Computed values

compound, symmetry, case, functional, result
Nb2ZrC3, P-3m1, -, anisotropic Eliashberg theory in r2SCAN, r2SCAN superconducting critical temperature from the anisotropic Eliashberg equations 8.5 K
beta-gallium(III) selenide, Cc, -, HSE06, "lattice contribution to the thermal conductivity at 300 K, maximum over all directions (Boltzmann transport, HSE06) 6.31 W/m·K"
ScKH2As2O8(110) surface, C2/c, -, r2SCAN+rVV10, E_surf 0.65 J m⁻²
V2Ba2Te2O11, P2_1/m, -, r2SCAN+U, "lattice thermal conductivity along the a axis at 300 K from the Boltzmann transport equation with r2SCAN+U 0.75 W/m·K; b-axis lattice thermal conductivity κ_l at T = 300 K from Boltzmann transport theory at the r²SCAN+U level 1.07 W/m·K; r²SCAN+U Boltzmann transport lattice thermal conductivity κ_lat along [001] at 300 K 0.91 W/m·K; largest eigenvalue of κ_lat (r2SCAN+U, phonon BTE, T = 300 K) 1.07 W/m·K; r2SCAN+U BTE phonon MFP at 50% thermal conductivity accumulation at 300 K 9.3 nm; average κ_L at 300 K without isotope scattering (r2SCAN+U, phonon BTE) 0.91 W/m·K"
MoNdO4Br(010) surface, P-1, -, r2SCAN, E_surf 0.42 J m⁻²
Cd4Na3(017) surface, Immm, -, r2SCAN+rVV10, work function 3.34 eV
Bi2Nd, Cmcm, NSP calculation, r2SCAN+rVV10, theoretical density 10.18 g/cm^3; DOS at the Fermi level 0.411 per eV per atom
OsPt4, R-3m, -, optB86b-vdW, volume per atom 15.1 Å3/atom
AlMg2CuTe4, I-42m, -, r2SCAN, net spin moment 0.00 μB per atom
W2SnO8(010) surface, P2/c, -, r2SCAN, E_surf 0.41 J m⁻²
InAu4Mg, Cmmm, -, r2SCAN, volume per atom 18.3 Å3/atom
chalcopyrite LiInSe2, I-42d, -, r2SCAN, calculated Kane energy at the minimum direct band gap 2.67 eV